Calculated properties

LAK on r²SCAN geometries run on amorphous InGaZnO4, Zn atom (neighbours O at 1.93, 1.93, 1.96 and 2.12 Å; nearest metal Zn at 2.94 Å; 3.39 Å from the defect) at an O vacancy (charge +2; the missing O was bonded to 2 In and 1 Zn; nearest metals Zn at 2.0 Å, In at 2.1 Å, In at 2.3 Å, Zn at 2.7 Å and Zn at 3.1 Å) (remark: such values missed their lab check; a learned potential made the glass; the sign means little, as η is near 1) finished: C_Q (e²qQ/h) of ⁶⁷Zn = 19.7 MHz, EFG tensor asymmetry = 0.91